compound  symmetry  case  theory  remark  IP [eV]  expt.
BaMg2Bi2  I4/mmm  (101) surface, 13.2 Å film  r2SCAN  -  4.5  -
Zn3S2Te (10-10) surface  P6_3mc, #186  t_film = 3.4 Å  HSE03+SOC  -  5.2  -
CaO2 (001) surface  Immm, #71  t_film = 6.8 Å  HSEsol  -  4.7  -
K2CdGeO4  I-4  (100) surface, 8.8 Å film  r2SCAN+D3(BJ)-ATM  -  5.9  -
Ba2ThCu2S5 (010) surface  C2/m, #12  t_film = 6.1 Å  HSE06  -  4.2  -
InAl2N3 (100) surface  Imm2, #44  t_film = 9.6 Å  optB86b-vdW  -  5.5  -
CsHg2GaSe4  -  slab model of the (001) surface, thickness t ≈ 9 Å (ordered-cell indices), Cd substitution at the outermost Hg sites  vdW-DF3-opt2  -  5.7  -
tetragonal BiOBr  P4/nmm, #129  isolated sheet, 2L  HSE06+D3  -  7.9  BiOBr (P4/nmm): ionisation energy 5.94 eV (as-prepared powder, UPS)
CaYSe2F  P4/nmm  (100) surface, 4.0 Å film  BEEF-vdW  -  5.5  -
SbTeCl  P3m1, #156  isolated sheet, 1L  LDA+SOC  doubtful  6.8  -
CaAl2Te4 (100) surface  I422, #97  t_film = 8.0 Å  sX-LDA  -  6.2  -
BaScAuS3  P21/m  (010) surface, 5.9 Å film  HISS  -  5.4  -
MgHg2Te3 (010) surface  Cc, #9  t_film = 20.6 Å  PBEsol+D3(BJ)  -  5.1  -
GaAl4N2As3 (11-20) surface  R3m, #160  t_film = 3.7 Å  PBEsol  doubtful: the cells may differ in a second way, such as a distortion that only some of them made, so their differences needn't come from the stated change  5.5  -
CaRhSb2 (11-20) surface  R3m, #160  t_film = 8.5 Å  HSE06  -  4.0  -
Al6PAs5 (100) surface  C2, #5  t_film = 17.9 Å  LDA  -  5.6  -
In2SnSe  I-42d  (110) surface, 4.5 Å film  LDA  -  5.0  -
Mo2S2SeTe  -  isolated sheet  HSE06  doubtful  5.5  -
InGa2As3 (110) surface  C222_1, #20  t_film = 11.0 Å  r2SCAN  -  4.8  -
SnO2 (001) surface  Fd-3m, #227  t_film = 11.2 Å  HSE06@PBE  -  7.5  SnO2 (P42/mnm): ionisation energy 7.9 eV (valence band maximum relative to vacuum)
Ga2AlAsSe3 (010) surface  Cm, #8  t_film = 9.7 Å  WC  doubtful: the cell's symmetry or starting geometry may have kept it from a lower structure  5.2  -
Pb3Sn2SeTe4 (001) surface  I4/mmm, #139  t_film = 15.8 Å  r2SCAN+rVV10  -  4.1  -
RbAg2Cl3  -  (010) film, about 8 Å thick (on the ordered crystal's own axes), with Au for the outermost Ag  HSE06  -  5.8  -
ZrSnS4 (100) surface  P2_1, #4  t_film = 6.2 Å  HSE12  -  7.6  -
CaAg2SnS4 (100) surface  I-42m, #121  t_film = 15.3 Å  sX-LDA  -  6.4  -
Rb3Mn2Br7 (100) surface  I4/mmm, #139  t_film = 7.9 Å  PBEsol  not the ground state  4.1  -
arsenopyrite-type FeAsSe (100) surface  -  t_film = 10.7 Å  EV93  -  4.4  -
GeSbSe  C2/m, #12  isolated sheet, 2L  r2SCAN+D3(BJ)  -  4.7  -
Hg3Zn2Te5 (100) surface  C2, #5  t_film = 5.0 Å  PBEsol  -  5.0  -
Sr3As2 (0001) surface  P-3m1, #164  t_film = 6.7 Å  r2SCAN  -  2.9  -
La2Se3 (001) surface  P2_1/m, #11  t_film = 8.4 Å  HISS  -  4.6  -
InGa3N2As2 (010) surface  Cm, #8  t_film = 5.4 Å  HSE03  -  5.2  -